Computed values

1. a-HfO2 with a surface OH coverage of 6.7 per nm², reaction Hf(NEtMe)4 → HfC12H32N4(H)* (in which the surface's O-H bond parts, with what it took from the surface in brackets; Hf(NEtMe)4 = tetrakis(ethylmethylamido)hafnium) at a full inhibitor layer of trimethoxy(propyl)silane (bound by Si(nPr)(OMe)3 + H* → SiC5H13O2* + CH4O; 2.5 per nm²), less one molecule per cell,, cell footprint 1.19 nm², gas pressure set to 10 Pa: transition-state theory on HSE06-D3(BJ)//r2SCAN+rVV10 (remark: not checked against measurements; crowded by its periodic images; one patch of a glass that a learned potential made; with estimated vibrations) Ea(from adsorbed state, 250 °C) in the Arrhenius rate law 0.45 eV, log10 of the forward rate per site in s⁻¹ at 250 °C, ignoring the reverse reaction -0.4
2. clean W(110) surface, reaction WF6 → WF5* + F* at a full inhibitor layer of acetic acid (bound by AcOH → C2H3O2* + ½ H2; 7.4 per nm²), cell footprint 1.48 nm², gas pressure set to 10 Pa: transition-state theory on optB88-vdW//r2SCAN+rVV10 (remark: not checked against measurements; from a constrained structure, not a true saddle; the adsorbed precursor is ionized, so this holds only at about one per cell; the inhibitors move aside, over an unknown barrier; the top may be a constrained point on the way into the layer; with estimated vibrations) Ea(from adsorbed state, 400 °C) in the Arrhenius rate law 3.09 eV, base-10 logarithm of the unimolecular rate constant from the adsorbed state in s⁻¹ at 400 °C -11.8, log10 of the forward rate per site in s⁻¹ at 400 °C, ignoring the reverse reaction -16.5
3. a-SiO2 with a surface OH coverage of 4.1 per nm², reaction [C7H5O2]* + MoO2Cl2 → Cl* + [C7H5O2]MoO2Cl at a full inhibitor layer of benzoic acid (bound by PhCOOH + OH* → C7H5O2* + H2O; 3.4 per nm²), cell footprint 1.45 nm², gas pressure set to 10 Pa: transition-state theory on r2SCAN+rVV10 (remark: not checked against measurements; a higher saddle may lie on the way; from a constrained structure, not a true saddle; one patch of a glass that a learned potential made; the slab has a lower form; with estimated vibrations) Ea(from adsorbed state, 400 °C) in the Arrhenius rate law 1.45 eV